Simulation summary

At the r2SCAN meta-GGA level, cesium barium cadmium telluride (Cs2BaCd2Te4) in C2/m shows a calculated band gap of 1.86 eV.
According to HSE06 hybrid DFT, the (1 0 0) CrB-type niobium monoboride surface (8.2 Å film) has a calculated band gap of 0.00 eV. When bulk NbB (B_f, Cmcm) is measured, the band gap is 0 eV (a metal, no gap).